Computed values

At the PBEsol level, Ag3Al7 in C2/m shows an electronic density of states near the Fermi level (within about 0.2 eV) of 0.319 states/eV per atom, a shear modulus (VRH average) of 32.11 GPa, a Hill Young's modulus E_H of 86.58 GPa, a Poisson's ratio ν_H in the Hill approximation of 0.348, a longitudinal acoustic velocity (polycrystalline average) of 5.136 km s⁻¹ and a polycrystalline transverse sound velocity of 2.478 km s⁻¹.
According to TM, a (0001) slab of NiSe (t ≈ 8 Å, outermost Se atoms replaced with Te) has an electronic density of states near the Fermi level (within about 0.2 eV) of 0.796 states/eV per atom.
According to r2SCAN+SOC, Zr2NbRh in P4/mmm has an electronic density of states near the Fermi level (within about 0.2 eV) of 0.968 states/eV per atom and an average Fermi velocity of 3.539 10⁵ m/s.
At the HSE12s+SOC level, the (110) surface of Ni2CuSb in Fm-3m (10.4 Å film) shows an electronic density of states near the Fermi level (within about 0.2 eV) of 0.354 states/eV per atom.
According to PBEsol, orthorhombic Zr3RhN in Cmcm, orthorhombic has an electronic density of states near the Fermi level (within about 0.2 eV) of 0.619 states/eV per atom, a shear modulus (VRH average) of 77.11 GPa, a Hill Young's modulus E_H of 201.9 GPa, a Poisson's ratio ν_H in the Hill approximation of 0.309, a longitudinal acoustic velocity (polycrystalline average) of 5.938 km s⁻¹ and a polycrystalline transverse sound velocity of 3.121 km s⁻¹.
At the MS1 level, cubic TiAl12(001) surface in Im-3, cubic (11.4 Å thick film) shows an electronic density of states near the Fermi level (within about 0.2 eV) of 0.447 states/eV per atom.
According to PBEsol, a (001) slab of BaIr4In6 (approximately 10 Å thick, indexed in the ordered unit cell, with Al on the outermost In sites) has an electronic density of states near the Fermi level (within about 0.2 eV) of 0.672 states/eV per atom.
At the rVV10 level, a two-dimensional (2D) nanosheet of monoclinic TiSnSe2Te2 in P2/m, monoclinic (1-layer) (remark: doubtful) shows an electronic density of states near the Fermi level (within about 0.2 eV) of 0.540 states/eV per atom.
At the rMS-RPBEl level, cubic CrIr3(311) surface in Pm-3m, cubic (6.8 Å thick film) shows an electronic density of states near the Fermi level (within about 0.2 eV) of 1.016 states/eV per atom, a spin polarization near the Fermi level of 22.31 % and a max. atomic spin moment m_s of 3.152 μB.
At the r2SCAN level, a (001) slab of Pd4Ni (film thickness ~9 Å, {100}-oriented with respect to the parent cubic axes) shows an electronic density of states near the Fermi level (within about 0.2 eV) of 1.064 states/eV per atom, a spin polarization near the Fermi level of -46.64 % and a max. atomic spin moment m_s of 1.052 μB.
At the PBEsol level, orthorhombic Ag2GeTe3(010) surface in Imm2, orthorhombic (13.1 Å thick film) shows an electronic density of states near the Fermi level (within about 0.2 eV) of 0.290 states/eV per atom.
According to r2SCAN+SOC, tetragonal ZrPd2Zn2 in P4/mbm, tetragonal (remark: doubtful) has an electronic density of states near the Fermi level (within about 0.2 eV) of 0.601 states/eV per atom.
According to HSE06, orthorhombic SrMg4Ga2(100) surface in Cmmm, orthorhombic (11.3 Å thick film) has an electronic density of states near the Fermi level (within about 0.2 eV) of 0.446 states/eV per atom.
According to r2SCAN, tetragonal GdPtSi(110) surface in I41md, tetragonal (11.6 Å thick film) has an electronic density of states near the Fermi level (within about 0.2 eV) of 0.530 states/eV per atom, a spin polarization near the Fermi level of 9.89 % and a max. atomic spin moment m_s of 6.841 μB.
According to WC, rhombohedral DyOF has an electronic density of states near the Fermi level (within about 0.2 eV) of 4.481 states/eV per atom, a spin polarization near the Fermi level of -100 % and a max. atomic spin moment m_s of 4.890 μB.
According to optB88-vdW, hexagonal Y3PtGa3Sn2 in P-62m, hexagonal has an electronic density of states near the Fermi level (within about 0.2 eV) of 0.456 states/eV per atom.